First-principles data

Formula  Case  Functional  Remark  Decadic logarithm of the kinetic constant for passing over the barrier, k in s⁻¹, at 400 °C  Decadic logarithm of the kinetic constant for passing over the barrier, k in s⁻¹, at 600 °C  Decadic logarithm of the kinetic constant for passing over the barrier, k in s⁻¹, at 800 °C  Decadic logarithm of the kinetic constant for passing over the barrier, k in s⁻¹, at 1000 °C
clean Si(001)-(2×1) surface with Ge as the topmost atomic layer  reaction Sb (second layer) + Ge (top layer) → Sb (top layer) + Ge (second layer) (direct exchange between the top two layers; the two bonded atoms swap places directly, with no adatom or vacancy to help), 2.36 nm² supercell  transition-state theory on HSE06-D3(BJ)//r2SCAN+rVV10  not checked against measurements  3.1  5.5  7.0  8.0